Computed values

carbon (C) (Fd-3m), under uniaxial strain perpendicular to (100), in-plane lattice parameters fixed by r2SCAN => interatomic distance for the most elongated C–C neighbor pair under 0% tensile strain 1.541 angstrom, interatomic distance for the most elongated C–C neighbor pair under 1.2% tensile strain 1.547 angstrom, interatomic distance for the most elongated C–C neighbor pair under 3% tensile strain 1.556 angstrom, interatomic distance for the most elongated C–C neighbor pair under 6% tensile strain 1.572 angstrom, interatomic distance for the most elongated C–C neighbor pair under 9% tensile strain 1.588 angstrom, interatomic distance for the most elongated C–C neighbor pair under 12% tensile strain 1.605 angstrom